{"compound": "magnesium monoxide", "system": "Mg vacancy defect paired with a N dopant on an O site, charge -1, spin 1, about C2v symmetry, nucleus: Mg with 5 O at 2.01 to 2.09 Å and 1 N at 2.24 Å, 2.24 Å from the atom with the most spin", "method": "HSE", "remark": "the isotropic part lacks core polarization", "smallest-magnitude principal value of the ²⁵Mg hyperfine tensor [MHz]": 0.45, "²⁵Mg principal hyperfine coupling constant of intermediate magnitude [MHz]": 0.47, "largest-magnitude principal value of the ²⁵Mg hyperfine tensor [MHz]": -2.29}